ωB97X-D3(BJ) predicts that gaseous MnOF (name: fluorooxomanganese) has a r(Mn-O) of 1.771 angstrom, a r(Mn-F) of 1.801 angstrom and a F–Mn–O interatomic angle of 180 deg.

ωB97X-D3(BJ) gives gaseous MnO2Cl (name: chlorodioxomanganese) (remark: a ground state's spin is unsure) a Mn(center)–O(ligand) distance of 1.540 angstrom, a r(Mn-Cl) of 2.114 angstrom, a Cl–Mn–O interatomic angle of 118 deg and an angle subtended at Mn by two O atoms of 124 deg.